Calculated properties

K₃Ag₃SbAs (R3m, no. 160); SevenNet-0+D3(BJ) (machine-learned potential); Hill shear modulus 9.98 GPa; aggregate Young's modulus Y (VRH) 26.26 GPa; energy of mixing ΔE_mix (reference states: K₃Ag₃Sb₂ and K₃Ag₃As₂, both in space group R3̄m) 3.163 meV per atom; Poisson's ratio (Hill) 0.316; longitudinal sound velocity v_l (polycrystalline) 2.804 km s⁻¹; shear sound speed (polycrystalline) 1.456 km s⁻¹
Ir₂AuZn₄ (Cmmm, no. 65), neutral Ir-site vacancy, 28-atom cell, from the pure elements; MACE-MPA-0 (machine-learned potential); energy of formation 1.00 eV
V₂TaNb₂C₅ (C2/m, no. 12); HSE; average DOS within approximately ±0.4 eV of the Fermi level 0.289 states/eV per atom
Y₂Zn₂In (P4/mbm, no. 127); r²SCAN; average DOS within approximately ±0.4 eV of the Fermi level 0.665 states/eV per atom
Cd₃S₂Te (P3m1, no. 156), neutral Cd on the Te site, 24-atom cell; HSE; calculated HOMO-LUMO gap 0.000 eV; highest spin magnetic moment among all atomic sites 0.080 μB
Y₃Sc₄N₇ (Immm, no. 71); GGA-PBEsol; calculated HOMO-LUMO gap 0.000 eV
CuHgF5 (C2/m), Cd substituting for Cu, 1 in 4; r²SCAN (remark: doubtful: the moment doesn't fit the electron count, so bands are partly filled on this k-mesh); cell spin magnetic moment 1.859 μB; highest spin magnetic moment among all atomic sites 1.090 μB
MnNi₆Zn (P4/mmm, no. 123); r²SCAN; average DOS within approximately ±0.4 eV of the Fermi level 0.701 states/eV per atom; spin polarization P close to the Fermi level -42.73 %; highest spin magnetic moment among all atomic sites 3.562 μB
Na₂Li₂CaBi₂ (R3̄m, no. 166); r2SCAN+D3(BJ)-ATM; calculated E_g^dir 1.038 eV
ZnCr₂Te₄ (Fd3̄m, no. 227), neutral Zn-site vacancy, 28-atom cell, from the pure elements; vdW-DF2 (remark: doubtful: it includes the strain energy of another functional's geometry); energy of formation 0.47 eV
Ti₂Te (I4/mmm, no. 139), Zr-on-Ti substitution, 1 in 18; r2SCAN-L; substitutional energy 0.08 eV
AgCu₂TiS₄ (I4̄2m, no. 121), P-on-S substitution, 1 in 16; r²SCAN; average DOS within approximately ±0.4 eV of the Fermi level 0.468 states/eV per atom
In₂Ga₂Al₃Sb₇ (P1, no. 1), As-on-Sb substitution (site 3 of 7), 1 in 14; HSE (remark: doubtful: it includes the strain energy of another functional's geometry); substitutional energy -0.28 eV
La₂Pd₄As₃P (P4̄m2, no. 115), Ag-on-Pd substitution (site 1 of 3), 1 in 16; r2SCAN+SOC; substitutional energy 0.93 eV
SnGe₁₁ (R3, no. 146), neutral Ge on the Sn site, 48-atom cell; r2SCAN+SOC; average DOS within approximately ±0.4 eV of the Fermi level 0.039 states/eV per atom
ScIn2S4 (Imma), neutral Sc interstitial, 28-atom cell; r²SCAN; maximum host-atom displacement Δr_max 2.288 angstrom
BaZnSe2 (P42/m), (101) surface, 8.5 Å film; GGA-PBEsol; CBM depth below vacuum 3.12 eV
Ti4NbGe3 (I4/mcm), (101) surface, 11.3 Å film; GGA-PBEsol; E_surf 1.99 J m⁻²
HfZr₄N₅ (I4/mmm, no. 139); WC; average DOS within approximately ±0.4 eV of the Fermi level 0.318 states/eV per atom
CsTiSeS₂(110) surface (P1̄, no. 2), 3.4 Å film; DFT-LDA (remark: doubtful: it includes the strain energy of another functional's geometry); E_surf 0.75 J m⁻²
Sc₂MnTeO₈ (Cmmm, no. 65), neutral Mn on the Sc site, 24-atom cell; PBEsol+DMFT; largest screened d-shell local moment in the paramagnetic phase 3.842 μB; largest instantaneous d-electron local moment 3.943 μB
Gd₃InO₆ (Cmc2₁, no. 36), Sn-on-In substitution, 1 in 4; GGA-PBEsol; substitutional energy 0.74 eV
tetragonal magnesium cobalt hydride, neutral Mg on the Co site, 32-atom cell; HSE (remark: doubtful: the moment doesn't fit the electron count, so bands are partly filled on this k-mesh); calculated HOMO-LUMO gap 0.000 eV; cell spin magnetic moment 0.750 μB; highest spin magnetic moment among all atomic sites 0.180 μB
BaIn₂Te₄ (Cccm, no. 66), P-on-Te substitution (site 1 of 2), 1 in 16; SOGGA; cell spin magnetic moment 1.003 μB; highest spin magnetic moment among all atomic sites 0.288 μB
TaPt (Cmcm), (110) surface, 5.4 Å film; GGA-PBEsol; work function 4.26 eV
Pt6Pd6S23Cl (Cm); r2SCAN+D3(BJ); highest spin magnetic moment among all atomic sites 0.188 μB
CdAt2 (C2/m), Zn substituting for Cd, 1 in 12; rVV10; unit-cell edge length a 7.635 angstrom; cell parameter along the b axis 4.409 angstrom; unit-cell edge length c 7.486 angstrom; mean distance between the dopant and its 6 nearest neighbours 3.022 angstrom; atomic volume change ΔΩ/Ω_0 -0.675 %
Zr5N5O2 (C2/m), neutral N vacancy (5-fold site), 36-atom cell, from the pure elements; WC (remark: doubtful: it includes the strain energy of another functional's geometry); energy of formation 3.86 eV
Ba₅RhAu₂ (Pbam, no. 55), neutral Au-site vacancy, 32-atom cell; r2SCAN+SOC; average DOS within approximately ±0.4 eV of the Fermi level 0.700 states/eV per atom
Mo₃Cu₄Al₄ (Cm, no. 8), Co-on-Cu substitution (site 4 of 4), 1 in 12; AM05 (remark: doubtful: it includes the strain energy of another functional's geometry); substitutional energy -0.23 eV
BaSr₂SnO (P4/mmm, no. 123); GGA-PBEsol; formation energy per atom -1.50 eV atom⁻¹
MgMn2Rh3 (P4/mmm); PBEsol+DMFT; largest screened d-shell local moment in the paramagnetic phase 3.793 μB; largest instantaneous d-electron local moment 3.927 μB